Formula; Symmetry; System; Functional; Remark; Result
BiSbSe₃; -; neutral Bi-on-Se antisite defect (next to 3 Bi) in a sheet, biaxial strain ε∥ = +1.5%, cell size 35 atoms; PBEsol; -; "out-of-plane distance between the outermost atoms 7.256 angstrom; mean outward relaxation of the nearest neighbours around the defect -0.051 angstrom; maximum host-atom displacement Δr_max 0.115 angstrom"
ZrSe₂ (zirconium diselenide); -; P replacing Se in a sheet, x_P = 12.5%; PBEsol; -; "out-of-plane distance between the outermost atoms 3.249 angstrom; doped-site bond distance d_avg, averaged over the 3 nearest neighbours 2.548 angstrom; areal strain based on area per atom -2.784 %"
CoSi₂ (cobalt disilicide); -; (111) film, with a thickness of about 12 Å; PBE; doubtful; out-of-plane distance between the outermost atoms 10.52 angstrom
As₂SSe₂; -; P replacing S (1-fold site) in a sheet, x_P = 25%; PBEsol; -; "out-of-plane distance between the outermost atoms 5.981 angstrom; average distance from the dopant site to its nearest neighbor 2.349 angstrom; areal strain based on area per atom -4.613 %"
CdH₂O₂; P3̄m1, trigonal; sheet, 2-layer slab; r2SCAN+rVV10; -; "out-of-plane distance between the outermost atoms 8.738 angstrom; mean layer spacing 4.583 angstrom"
ZrSeTe; -; Bi substituting for Te in a sheet, under -2% of biaxial strain in its plane, 8.33% Bi; PBE; -; "out-of-plane distance between the outermost atoms 3.682 angstrom; doped-site bond distance d_avg, averaged over the 3 nearest neighbours 3.130 angstrom; areal strain based on area per atom 0.000 %"
LaYTe6; -; neutral Te vacancy (next to 4 Te and 2 Y) in a sheet, 32-atom cell; PBEsol; -; "out-of-plane distance between the outermost atoms 9.283 angstrom; mean outward relaxation of the nearest neighbours around the defect 0.015 angstrom; maximum host-atom displacement Δr_max 0.110 angstrom"
Hf3TiSe8; -; neutral Se-on-Hf antisite in a sheet, 36-atom cell; PBE; -; "out-of-plane distance between the outermost atoms 3.192 angstrom; mean outward relaxation of the nearest neighbours around the defect -0.034 angstrom; maximum host-atom displacement Δr_max 0.058 angstrom"
PbSnO₂; P4/nmm, tetragonal; sheet, 3-layer slab; PBE+D3(BJ); doubtful; out-of-plane distance between the outermost atoms 12.26 angstrom
In₂SSe₂; -; Pb replacing In (next to 1 S and 3 Se) in a sheet, x_Pb = 12.5%; PBEsol; -; "out-of-plane distance between the outermost atoms 6.545 angstrom; doped-site bond distance d_avg, averaged over the 4 nearest neighbours 2.793 angstrom; areal strain based on area per atom 0.610 %"
Sb₂Se₂Te; -; Si replacing Sb (next to 6 Se) in a sheet, in-plane strain εxx = εyy = -1.6%, 7.14% Si; LDA; -; "out-of-plane distance between the outermost atoms 7.003 angstrom; doped-site bond distance d_avg, averaged over the 6 nearest neighbours 2.616 angstrom; areal strain based on area per atom 0.000 %"
ordered Mg₀.₅Zn₀.₅H₂O₂; P2/m, monoclinic; sheet, 2-layer slab; PBE+D3(BJ); -; "out-of-plane distance between the outermost atoms 8.618 angstrom; mean layer spacing 4.597 angstrom"